DFT results

Crystal, Case, Functional, Remark, "Core-level C 1s binding-energy shift (relative to C bonded to 3 H and N in gaseous Hf(NMe2)4, a mean over 8 such atoms) [eV]"
clean (-111)-oriented monoclinic HfO2 surface, "C atom (in C4H12HfN2; bonded to 3 H and N; one of 4 alike) of the adsorbed product of the step Hf(NMe2)3* → Hf(NMe2)2* + NMe2* (earlier: Hf(NMe2)4 dissociates at its bond to NMe2), at a coverage of 0.76/nm²", PBEsol ΔSCF on r2SCAN+rVV10 geometries, not checked against measurements; the product may have lower forms, -0.62